DFT results

Calculations on NaCu2VS4 (P-42m) (-1.2% uniaxial strain along [110]) with PBEsol yield a conduction-band effective mass of 2.76 m_e.
With mTASK, we obtain for hexagonal In2TeSe (P63mc) a conduction-band effective mass of 0.18 m_e.
Calculations on tetragonal Cu2CrS4 (I-42m) with rev-vdW-DF2 (remark: doubtful: the gap is so narrow that the bands may be inverted) yield a conduction-band effective mass of 1.47 m_e.
With PBEsol, we obtain for Cs4Ca2Cl4IBr3 (Amm2) a conduction-band effective mass of 0.36 m_e.
With r2SCAN, we obtain for AcLaTl2Te3Se (C2/m) (+1% biaxial strain in the (001) plane, other dimensions held) a conduction-band effective mass of 0.82 m_e.
Calculations on Al4Ti3O12 (R-3) with WC (remark: doubtful) yield a conduction-band effective mass of 1.98 m_e.
Calculations on AlO (Imm2) (-2% biaxial strain in the (010) plane) with LAK yield a conduction-band effective mass of 0.68 m_e.
With PBEsol, we obtain for rhombohedral Ag3VS3Te (R3m) (remark: doubtful) a conduction-band effective mass of 3.90 m_e.
With r2SCAN+rVV10, we obtain for monoclinic AlB2N3 (C2/m) (at 1.5 GPa) a conduction-band effective mass of 0.63 m_e.
Calculations on triclinic C26H26S2 (P-1) (at 1 GPa) with LDA (remark: doubtful) yield a conduction-band effective mass of 2.84 m_e.
With r2SCAN, we obtain for trigonal CsAlSe2O8 (P-3m1) (at 8 GPa) a conduction-band effective mass of 0.52 m_e.
With LDA, we obtain for trigonal ScYAl2O6 (P-3m1) a conduction-band effective mass of 0.44 m_e.